Simulation summary

Formula & Symmetry & System & Theory & ρ [g/cm3] & Mean NN distance [angstrom] & Unit-cell parameter a [angstrom] & Cell parameter along the c axis [angstrom] \\
\hline
ordered ScTe$_{0.5}$Se$_{0.5}$ & No. 160 & R3m site ordering, fraction of unlike pairs = 55% & r2SCAN & 5.369 & 2.765 & 7.832 & 20.71 \\